{"formula": "K2Hf2O5", "sg": "Pnna, #52", "case": "at 300 K", "xc": "r²SCAN", "lattice thermal conductivity within one 100 nm grain (a) [W/(m K)]": 1.6, "lattice thermal conductivity within one 100 nm grain (b) [W/(m K)]": 1.6, "lattice thermal conductivity within one 100 nm grain (c) [W/(m K)]": 1.3}